DFT results

AlAs [#216], B_Al at the (110) APB, after sliding sideways from the ideal structure, charge 0 by r2SCAN (remark: not checked against measurements; the reference site may not be converged) -> segregation energy at the site closest to the fault plane (negative = bound) -0.775 eV